Within r²SCAN, PdZr₈As₃Te₉ in R-3m is found to have an E_form of -1.08 eV/atom.